Computed values

| compound | symmetry | case | method | remark | result |
|---|---|---|---|---|---|
| AlCoMn2 | F-43m | W_Mn (next to 4 Co and 4 Mn), 1 in 16 | r²SCAN | - | lattice constant a 5.944 Å; mean distance from the doped site to its 8 nearest neighbours 2.545 Å; change in volume per atom 1.916 % |
| Pt4Ag2SeS5 | Cm | - | PET-OMat-S+D3(BJ) (machine-learned potential) | - | shear modulus (Hill average) 26.78 GPa; Young's modulus (Hill average) 72.12 GPa; highest zone-centre vibration of the computed cell 350.4 cm⁻¹; energy of mixing from Pt2AgSe3 and Pt2AgS3 in the P-3m1 structure 3.079 meV/atom; Poisson's ratio (Hill average) 0.347; longitudinal speed of sound in a polycrystal 3.488 km/s |
| Cs2ZnSnTe4 | I-42m | (100) surface, 9.0 Å film | HSE12s+SOC | - | theoretical band gap 2.0 eV |
| ZnNiHf2N | P4/nmm | (100) face, 11.9 Å film | r²SCAN | - | work function 3.8 eV |
| SnMgYb | P31m | neutral Yb_Mg, 27-atom cell | r²SCAN | - | mean outward shift of the defect site's first shell of neighbours 0.042 Å; largest shift of a host atom 0.088 Å |
| Ni3Pt2Fe3 | P4mm | neutral Vac_Pt (next to 8 Fe and 4 Ni), 32-atom cell | r²SCAN | - | mean outward shift of the defect site's first shell of neighbours -0.051 Å; largest shift of a host atom 0.093 Å |
| Ni4RhSc | F-43m | neutral Vac_Rh, 24-atom cell | HISS | doubtful: the cells may be in different spin or electronic states, so their differences needn't come from the stated change | density of states within about 0.4 eV of the Fermi level 0.380 states/eV per atom; spin polarisation near the Fermi level -43.22 %; net spin moment of the cell 10.73 μB; largest spin moment on one atom 1.026 μB |
| MoW2Ge2Si4 | I4mm | - | rev-vdW-DF2 | doubtful: it includes the strain energy of another functional's geometry | formation energy -0.1 eV/atom |